Simulation summary

| crystal | symmetry | functional | average volume per atom [Å³ per atom] |
|---|---|---|---|
| W-Ag compound W3Ag | Pm-3m, No. 221 | r2SCAN meta-GGA | 16 |
| nickel monohydride (NiH) | Fm-3m, No. 225 | SevenNet-0 (machine-learned potential) | 6 |